Compound & System & Theory & Remark & Result \\
\hline
bare Pt(111) surface & one impact of a neutral 6.8 eV Xe atom, 45° off normal, 0 K slab, initial line of flight 1.69 and 0.41 Å from two Pt atoms of the top layer, depth z positive into the slab from the outermost host atom & r2SCAN molecular dynamics & one trajectory, not a mean & instantaneous separation r between the projectile and its nearest neighbour at 109.1 fs 2.22 Å; instantaneous separation r between the projectile and its nearest neighbour at 135.6 fs 2.64 Å; instantaneous separation r between the projectile and its nearest neighbour at 187.1 fs 2.66 Å; instantaneous separation r between the projectile and its nearest neighbour at 236.4 fs 3.40 Å; instantaneous separation r between the projectile and its nearest neighbour at 285.7 fs 3.92 Å; instantaneous separation r between the projectile and its nearest neighbour at 335.2 fs 4.47 Å \\
clean (100) surface of silicon with buckled dimers in a p(2×2) arrangement & one impact of a neutral 12 eV H atom, incident along the normal, aimed at a point 0.1 Å from the middle of the widest gap between the top atoms, on a line that passes 2.00 Å from Si 1.4 Å below the top and 0.10 Å from Si 2.7 Å below the top, slab at 0 K, depths below the host's highest atom, negative above it & r2SCAN molecular dynamics & one trajectory, not a mean & instantaneous separation r between the projectile and its nearest neighbour at 7.9 fs 1.33 Å; instantaneous separation r between the projectile and its nearest neighbour at 9.2 fs 1.93 Å; instantaneous separation r between the projectile and its nearest neighbour at 12 fs 2.42 Å; instantaneous separation r between the projectile and its nearest neighbour at 13.4 fs 2.41 Å; instantaneous separation r between the projectile and its nearest neighbour at 14.8 fs 2.54 Å; instantaneous separation r between the projectile and its nearest neighbour at 17.7 fs 3.15 Å \\
(0001)-oriented graphite & one impact of a neutral 14 eV Ar atom, 60° off normal, 0 K slab, initial line of flight 1.42 and 1.17 Å from two C atoms of the top layer, depth z positive into the slab from the outermost host atom & r2SCAN molecular dynamics & one trajectory, not a mean & instantaneous separation r between the projectile and its nearest neighbour at 1.3 fs 3.48 Å; instantaneous separation r between the projectile and its nearest neighbour at 9.2 fs 3.14 Å; instantaneous separation r between the projectile and its nearest neighbour at 17.1 fs 2.77 Å; instantaneous separation r between the projectile and its nearest neighbour at 25.1 fs 2.56 Å; instantaneous separation r between the projectile and its nearest neighbour at 33.3 fs 2.54 Å; instantaneous separation r between the projectile and its nearest neighbour at 42 fs 2.28 Å \\
amorphous SiO2 with 4.1 Si-CH3 per nm² & one impact of a neutral 25 eV Ar atom, incident along the normal, aimed at a point 0.1 Å from the highest Si atom, on a line that passes 1.28 Å from H 1.7 Å above the top and 1.40 Å from C 0.8 Å above the top, slab at 0 K, depths below the host's highest atom, negative above it & r2SCAN molecular dynamics & one trajectory, not a mean; a learned potential made the glass & instantaneous separation r between the projectile and its nearest neighbour at 37.2 fs 1.62 Å; instantaneous separation r between the projectile and its nearest neighbour at 54.2 fs 2.23 Å; instantaneous separation r between the projectile and its nearest neighbour at 70.6 fs 2.96 Å; instantaneous separation r between the projectile and its nearest neighbour at 85.6 fs 3.05 Å; instantaneous separation r between the projectile and its nearest neighbour at 116 fs 2.84 Å; instantaneous separation r between the projectile and its nearest neighbour at 130.8 fs 3.24 Å \\
bare Cu(111) surface & one impact of a neutral 75 eV Ar atom, perpendicular incidence, nominal impact point 0.1 Å from the topmost Cu, incidence axis 0.10 Å from Cu in the top layer and 1.36 Å from Cu 2.1 Å below that layer, T_s = 0 K, depth zero at the host's topmost atom and increasing into the bulk & r2SCAN molecular dynamics & the pseudopotentials make the closest collision's repulsion too high; one trajectory, not a mean & instantaneous separation r between the projectile and its nearest neighbour at 24.4 fs 2.16 Å; instantaneous separation r between the projectile and its nearest neighbour at 35.3 fs 2.67 Å; instantaneous separation r between the projectile and its nearest neighbour at 46.5 fs 2.96 Å; instantaneous separation r between the projectile and its nearest neighbour at 58.3 fs 3.38 Å; instantaneous separation r between the projectile and its nearest neighbour at 69 fs 3.84 Å; instantaneous separation r between the projectile and its nearest neighbour at 80 fs 4.35 Å \\
rearranged form of amorphous Si3N4 with NH2 and NH & one impact of a neutral 25 eV Ar atom, incident along the normal, on a line that passes 1.12 Å from N 4.2 Å below the top and 0.41 Å from Si 5.2 Å below the top, slab at 0 K, depths below the host's highest atom, negative above it & r2SCAN molecular dynamics & one trajectory, not a mean; a learned potential made the glass & instantaneous separation r between the projectile and its nearest neighbour at 1.2 fs 2.98 Å; instantaneous separation r between the projectile and its nearest neighbour at 7.1 fs 2.57 Å; instantaneous separation r between the projectile and its nearest neighbour at 13 fs 2.30 Å; instantaneous separation r between the projectile and its nearest neighbour at 19 fs 2.25 Å; instantaneous separation r between the projectile and its nearest neighbour at 25 fs 2.40 Å; instantaneous separation r between the projectile and its nearest neighbour at 31.1 fs 2.31 Å \\
bare W(110) surface & one impact of a neutral 35 eV Ar atom, normally incident, aimed 0.87 Å from a top-layer W atom and 0.84 Å from one 2.1 Å deep, substrate temperature 0 K, depths relative to the highest substrate atom, negative above it & r2SCAN molecular dynamics & one trajectory, not a mean & instantaneous separation r between the projectile and its nearest neighbour at 1 fs 4.26 Å; instantaneous separation r between the projectile and its nearest neighbour at 6 fs 3.63 Å; instantaneous separation r between the projectile and its nearest neighbour at 11 fs 3.00 Å; instantaneous separation r between the projectile and its nearest neighbour at 16 fs 2.39 Å; instantaneous separation r between the projectile and its nearest neighbour at 21.3 fs 1.81 Å; instantaneous separation r between the projectile and its nearest neighbour at 26.4 fs 1.52 Å \\
clean m-HfO2(-111) & one impact of a neutral 50 eV Ar atom, projectile launched perpendicular to the surface, aimed to miss oxygen 1.2 Å deep by 0.80 Å and hafnium 1.2 Å deep by 1.59 Å, 0 K substrate, depths taken from the highest host atom, negative above it & r2SCAN molecular dynamics & one trajectory, not a mean & instantaneous separation r between the projectile and its nearest neighbour at 25.2 fs 1.59 Å; instantaneous separation r between the projectile and its nearest neighbour at 30.4 fs 1.83 Å; instantaneous separation r between the projectile and its nearest neighbour at 79.3 fs 2.15 Å; instantaneous separation r between the projectile and its nearest neighbour at 173.9 fs 2.41 Å; instantaneous separation r between the projectile and its nearest neighbour at 244.6 fs 2.18 Å; instantaneous separation r between the projectile and its nearest neighbour at 384.7 fs 2.17 Å \\
adsorbate-free Si0.5Ge0.5(100) with p(2×2) dimer buckling & one impact of a neutral 25 eV Ar atom, projectile launched perpendicular to the surface, aimed to miss germanium 4.4 Å deep by 0.68 Å and silicon 5.8 Å deep by 1.25 Å, 0 K substrate, depths taken from the highest host atom, negative above it & r2SCAN molecular dynamics & one trajectory, not a mean & instantaneous separation r between the projectile and its nearest neighbour at 38.1 fs 2.31 Å; instantaneous separation r between the projectile and its nearest neighbour at 45.3 fs 2.05 Å; instantaneous separation r between the projectile and its nearest neighbour at 54.7 fs 1.61 Å; instantaneous separation r between the projectile and its nearest neighbour at 94 fs 2.52 Å; instantaneous separation r between the projectile and its nearest neighbour at 215.2 fs 2.69 Å; instantaneous separation r between the projectile and its nearest neighbour at 359.2 fs 3.25 Å \\
bare Mo(110) & one impact of a neutral 25 eV Ar atom, incident along the normal, on a line that passes 1.56 Å from Mo at the top and 1.68 Å from Mo at the top, slab at 0 K, depths below the host's highest atom, negative above it & r2SCAN molecular dynamics & one trajectory, not a mean & instantaneous separation r between the projectile and its nearest neighbour at 1.2 fs 4.22 Å; instantaneous separation r between the projectile and its nearest neighbour at 7.1 fs 3.63 Å; instantaneous separation r between the projectile and its nearest neighbour at 13 fs 3.05 Å; instantaneous separation r between the projectile and its nearest neighbour at 19 fs 2.52 Å; instantaneous separation r between the projectile and its nearest neighbour at 25.3 fs 2.06 Å; instantaneous separation r between the projectile and its nearest neighbour at 32.8 fs 1.80 Å \\
GaN(0001), with three Cl for every four top Ga atoms & one impact of a neutral 25 eV Ne atom, normally incident, aimed 1.42 Å from Cl at height 1.8 Å and 0.16 Å from Ga at depth 0.1 Å, substrate temperature 0 K, depths relative to the highest substrate atom, negative above it & r2SCAN molecular dynamics & one trajectory, not a mean & instantaneous separation r between the projectile and its nearest neighbour at 0.8 fs 3.21 Å; instantaneous separation r between the projectile and its nearest neighbour at 5 fs 2.65 Å; instantaneous separation r between the projectile and its nearest neighbour at 9.3 fs 2.13 Å; instantaneous separation r between the projectile and its nearest neighbour at 13.7 fs 1.76 Å; instantaneous separation r between the projectile and its nearest neighbour at 18.5 fs 1.74 Å; instantaneous separation r between the projectile and its nearest neighbour at 23.5 fs 1.76 Å \\
ML MoS2 & one impact of a neutral 25 eV Ar atom, θ = 0° from the surface normal, impact parameters b_1 = 1.44 Å and b_2 = 1.89 Å (both top-layer S), T_slab = 0 K, depth = 0 at the topmost host atom, negative above & r2SCAN molecular dynamics & one trajectory, not a mean & instantaneous separation r between the projectile and its nearest neighbour at 77.1 fs 2.36 Å; instantaneous separation r between the projectile and its nearest neighbour at 155 fs 2.49 Å; instantaneous separation r between the projectile and its nearest neighbour at 187.5 fs 2.54 Å; instantaneous separation r between the projectile and its nearest neighbour at 199.2 fs 2.89 Å; instantaneous separation r between the projectile and its nearest neighbour at 221.5 fs 3.79 Å \\